| formula | symmetry | system | experimental value | functional | remark | surface energy [J/m2] |
|---|---|---|---|---|---|---|
| rutile (TiO2) | - | (100) surface, 7.0 Å film | TiO2 (rutile, P42/mnm): mean surface energy = 2.2 J/m² (calorimetry) | WC | - | 0.99 |
| LuReNiAl | F-43m | (110) surface, 4.4 Å film | - | vdW-DF | doubtful: it includes the strain energy of another functional's geometry | 1.09 |
| CdHgZnTe3 | P3m1 | (11-20) surface, 9.0 Å film | - | MACE-MPA-0 (machine-learned potential) | - | 0.12 |
| NiAu | C2/m | (001) surface, 17.1 Å film | - | vdW-DF-C09 | doubtful: it includes the strain energy of another functional's geometry | 2.06 |
| LN-type ZnSnO3 | - | (11-20) surface, 5.4 Å film | - | rigid-ion Morse (force field) | - | 1.86 |
| GaAl2P2N | Imm2 | (100) surface, 3.6 Å film | - | AM05 | doubtful: it includes the strain energy of another functional's geometry | 0.78 |
| GaAlP2 | P3m1 | (11-20) surface, 7.8 Å film | - | SCAN | doubtful: it includes the strain energy of another functional's geometry | 0.88 |
| GaSb | - | (110) surface, 17.6 Å film | - | DFT (r2SCAN) | doubtful: it includes the strain energy of another functional's geometry | 0.56 |
| K2CdZnBi2 | P-6m2 | (11-20) surface, 4.8 Å film | - | DFT (PBE) | doubtful: it includes the strain energy of another functional's geometry | 0.31 |
| HfZrO4 | Pc | (010) surface, 10.1 Å film | - | SevenNet-l3i5 (machine-learned potential) | - | 1.60 |
| Ni2GeSi | Pmc21 | (010) surface, 17.2 Å film | - | DFT (PBE) | - | 1.90 |
| Pt | - | (001) surface, 17.6 Å film | Pt (Fm-3m): mean surface energy = 2.28 J/m² (at the melting point) | PET-OMAD-S (machine-learned potential) | - | 2.06 |
| PtCuSn2 | Pnnm | (010) surface, 14.1 Å film | - | DFT (PBE) | doubtful: it includes the strain energy of another functional's geometry | 0.90 |
| VNbSe4 | P21/c | (001) surface, 11.5 Å film | - | DFT (r2SCAN) | doubtful: it includes the strain energy of another functional's geometry | 0.68 |
| MnFeCo | P3m1 | (11-20) surface, 3.6 Å film | - | DFT (LDA) | doubtful | 3.69 |
| Ge2SiC | P3m1 | (11-20) surface, 3.6 Å film | - | RPBE | doubtful: it includes the strain energy of another functional's geometry | 0.42 |
| Si2CGe | P3m1 | (11-20) surface, 5.2 Å film | - | PET-OMat-S (machine-learned potential) | - | 0.56 |
| rutile GeO2 | - | (100) surface, 8.9 Å film | - | DFT (LDA) | doubtful: it includes the strain energy of another functional's geometry | 1.40 |
| MnCoPdNi | Pmm2 | (110) surface, 6.4 Å film | - | PET-OMat-S (machine-learned potential) | - | 1.62 |
| HfMoN2 | P-6m2 | (11-20) surface, 5.4 Å film | - | AM05 | doubtful: it includes the strain energy of another functional's geometry | 1.21 |
| rock salt CsCl | Fm-3m | (110) surface, 7.3 Å film | - | r2SCAN+rVV10 | doubtful: it includes the strain energy of another functional's geometry | 0.28 |
| CaCl2-type CaBr2 | - | (001) surface, 8.6 Å film | - | PBE+D3(BJ) | doubtful: it includes the strain energy of another functional's geometry | 0.45 |
| tetragonal WSi2 | - | (110) surface, 9.0 Å film | - | AM05 | doubtful: it includes the strain energy of another functional's geometry | 2.55 |
| CaFe2P2 | I4/mmm | (101) surface, 10.7 Å film | - | MACE-MPA-0 (machine-learned potential) | - | 1.60 |